crystal  system  functional  remark  transition level above valence band of Si0.75Ge0.25 (0/-2) [eV]
interstitial O near SiO$_{2}$ on Si-strained Si$_{0.75}$Ge$_{0.25}$(110)  Si$_{0.75}$Ge$_{0.25}$ side of interface 1, 0.3 Å in, coordinated by 2 Si when charged 0 and by 2 Si when charged -2  HISS  one site in one model; one charge is only metastable; the same calculation in HSE06 missed its lab check  2.88